Calculated properties

Task: estimate the r²SCAN+U result for Cr5O12 (Pbcn).
Answer: site magnetic moment (max.) 2.33 Bohr magnetons, magnetic polarization J 0.00 T and energy of the lowest non-ferromagnetic order relative to the ferromagnetic state -12 meV per magnetic atom

Q: What does r²SCAN+rVV10 give for HfSn2F8 (C2/m, monoclinic)?
A: The volume is 16.6 Å^3/atom.

Q: What does r²SCAN give for KNa3WO5 (C2/m, monoclinic)?
A: The formation enthalpy is -2.18 eV atom⁻¹.

Q: What does r²SCAN give for InGa3O6 (P-1, triclinic)?
A: The K0 is 165 GPa.

Q: What does r²SCAN give for Ti5As3(11-22) (P6_3/mcm, hexagonal)?
A: The electron work function is 3.77 eV.

Q: What does r²SCAN give for Na4WO5 (P-1, triclinic)?
A: The volume is 11.9 Å^3/atom.

Task: estimate the r²SCAN result for Mn3B (Pnma).
Answer: formation enthalpy -0.22 eV atom⁻¹

Task: estimate the r²SCAN result for Ta2Be(301) (I4/mcm, tetragonal).
Answer: electron work function 4.00 eV

Task: estimate the r²SCAN+U result for NaHf2VF11 (C2/m, monoclinic).
Answer: D_calc 4.94 g cm⁻³ and energy relative to competing phases -8 meV/atom

Task: estimate the PBEsol+DMFT at 600 K with a fixed double counting, paramagnetic result for CaCo2Ni3 (Cmmm, orthorhombic).
Answer: gap in the paramagnetic DMFT spectral function 0.0 eV, DMFT quasiparticle mass enhancement m*/mb 2.32, coefficient of the T-linear electronic heat capacity per formula unit in DMFT 90.9 mJ/(mol K²), largest equal-time local moment along one axis in DMFT 1.61 Bohr magnetons and largest screened local moment along one axis from paramagnetic DMFT 0.95 Bohr magnetons

Q: What does r²SCAN give for Hf5AgSn3 (P6_3/mcm, hexagonal)?
A: The net magnetic moment μ is 0.00 μB per atom.

Task: estimate the the relaxation of a second structure type (r²SCAN) result for NbCoSn (F-43m).
Answer: DFT band gap in the PbFCl-type structure 0.00 eV

Task: estimate the r²SCAN result for Zr2MoCd (Fm-3m, cubic).
Answer: net magnetic moment μ 0.00 μB per atom

Q: What does r²SCAN give for Hf3SnO8 (P2, monoclinic)?
A: The volume is 12.2 Å^3/atom.

Task: estimate the r²SCAN+rVV10 result for Cu7S4 (Pnma).
Answer: formation enthalpy -0.23 eV atom⁻¹

Task: estimate the r²SCAN+rVV10, for one domain at 0 K result for AcOF (F-43m, cubic).
Answer: magnitude of d33 along [001] 0.0 pC/N